DFT results

We ran r2SCAN+rVV10 on C20H22Cl2N2O6PdS2 (P-1, no. 2) and found that its electron effective mass at 15° from the normal to the bc plane is 3.8 m₀, its effective electron mass along a direction 22° from [010] is 13 m₀ and its electron effective mass me* at 20° from the (001) normal is 23 m₀.

When NaTl2InF6 (Fm-3m, no. 225) is calculated with r2SCAN + spin-orbit coupling, the VB spin splitting is 0.00 meV, the VB spin-splitting coefficient α is 0.00 eV Å, the conduction-band spin splitting is 0.00 meV and the k-linear conduction-band spin-splitting coefficient is 0.00 eV Å.

We ran DFT (r2SCAN) on PtAu3 (R-3m, no. 166) and found that its calculated fundamental gap including spin–orbit effects is 0.00 eV.

We ran r2SCAN+U on Mn7V5O16 (P21/c, no. 14) and found that its calculated minimum direct band gap is 0.60 eV.

When Y5Rh2In (I4/mcm) is calculated with DFT (r2SCAN), the mean atomic volume is 25.6 Å^3/atom.

When Nb2SiTe4 (P-1) is calculated with r2SCAN + spin-orbit coupling, the VB spin splitting is 0.00 meV, the VB spin-splitting coefficient α is 0.00 eV Å, the conduction-band spin splitting is 0.00 meV and the k-linear conduction-band spin-splitting coefficient is 0.00 eV Å.

When RbCaBrCl2 (P4/mmm, no. 123) is calculated with r2SCAN+rVV10, the electron mass m* in the basal (ab) plane is 0.41 m₀ and the electron effective mass along the c axis is 0.42 m₀.

When BaIrGa (P4/nmm, no. 129) is calculated with r2SCAN+rVV10, the mean Ba Bader volume is 31.9 Å^3, the mean Ir Bader volume is 22.6 Å^3 and the mean Ga Bader volume is 23.9 Å^3.